Calculated properties

PET-OMAD-S (machine-learned potential) predicts that AlBAs2 (R3m) has a bulk modulus of 85 GPa.

PBEsol gives Ca3Cd2Hg (P-3m1) a bulk modulus of 38 GPa.

PET-OMAD-S (machine-learned potential) gives TiNbC2 (P4/mmm) a bulk modulus of 256 GPa.

EAM (force field) gives Ta2Ag (P-3m1) (remark: doubtful: it relaxed to a cell whose proportions differ from the given one's by over 8%) a bulk modulus of 163 GPa.

PBEsol predicts that Ni3Ti2S2 (R-3m) has a bulk modulus of 149 GPa.

PBEsol gives delafossite AgInO2 (R-3m) (-0.5% biaxial strain in the (0001) plane) a bulk modulus of 128 GPa.

Stillinger-Weber (force field) predicts that Hg2ZnTe3 (I-4m2) has a bulk modulus of 46 GPa.

PBEsol predicts that BeZn2Se3 (I-4m2) has a bulk modulus of 69 GPa.

MACE-MPA-0 (machine-learned potential) gives Mo2CSi (Pmm2) (remark: doubtful: it relaxed to a cell whose proportions differ from the given one's by over 8%) a bulk modulus of 185 GPa.

PBEsol gives Ga2AlP3 (P3m1) a bulk modulus of 86 GPa.

PBEsol gives Cu3SbTe4 (P-43m) a bulk modulus of 53 GPa.

PBEsol predicts that Heusler NbRu2Al has a bulk modulus of 251 GPa.